ScGa2AlN4 (space group P-42m) / PET-OMat-S (machine-learned potential) / V/N: 12.2 A^3/atom
Ge1 O6 Pb3 (space group R-3, #148), on the lattice of Pb3SnO6 / M11 / calculated band-gap energy: 4.97 eV
nickel metavanadate (NiV2O6) (space group C2/m, #12) / vdW-DF / net magnetic moment μ: 0.22 μ_B/atom
Hf1 Ni1 Si3 Zr1 (space group Amm2, #38) / r2SCAN meta-GGA (remark: without LO-TO splitting) / top zone-centre optical mode: 378 cm^-1
Mo3 Re1 S4 Se2 Te2 (space group P3m1, #156) / r2SCAN+D3(BJ) / formation energy from the elements: -0.59 eV atom⁻¹
CrAu3 (space group Pm-3m) / WC / net magnetic moment μ: 1.13 μ_B/atom
Ca1 Cl1 Se1 Tl1 (space group R3m, #160), on the lattice of CaTlSeBr / HISS / calculated minimum direct band gap: 3.663 eV
F6 Y1 Zr1 (space group Fm-3m, #225), +1.5% uniaxial strain along [110] / OFR2 / average DOS within approximately ±0.2 eV of the Fermi level: 0.946 states/eV per atom